O vacancy in the interfacial region of orthorhombic Hf0.5Zr0.5O2(100) on amorphous SiO2, d = 3.0 Å from interface 2 into the orthorhombic Hf0.5Zr0.5O2 layer, nearest neighbours 2 Hf, 1 Zr
functional: r2SCAN
remark: one site in one model; not converged with the cell's size; the same calculation in HSE06 missed its lab check
transition level above valence band of orthorhombic Hf0.5Zr0.5O2 (+1/0): 3.85 eV

O vacancy in the interfacial region of orthorhombic Hf0.5Zr0.5O2(100) on amorphous Al2O3, distance to interface 1 = 0.0 Å, in a-Al2O3, nearest neighbors 2 × Al, 1 × Hf, 1 × Zr
functional: r2SCAN
remark: one site in one model; the glass itself may hold the carrier; the same calculation in HSE06 missed its lab check
transition level above valence band of orthorhombic Hf0.5Zr0.5O2 (+1/0): 3.74 eV